Calculated properties

A neutral native Zn interstitial in NiZnGa (Pmmm, #47) (36-atom supercell) was studied in HSEsol, where its DOS near EF (about ±0.4 eV) equals 0.274 states/eV per atom.